Computed values

Within RPBE, a threefold-coordinated Si with two O and one Si neighbours and an unpaired dangling bond, near the SiO₂/Si(001) interface (model 2) (0.9 Å into the amorphous SiO2 from interface 1, total charge 0, reaction: Si-H + H2S → Si-SH + H2) (remark: one path at one site in one model; not checked against measurements) is found to have an energy of the initial state relative to the neutral passivated site alone and H2S in the gas of 0.74 eV, an energy of the transition state relative to the neutral passivated site alone and H2S in the gas of 2.30 eV and an energy of the final state relative to the neutral passivated site alone and H2S in the gas of 1.14 eV.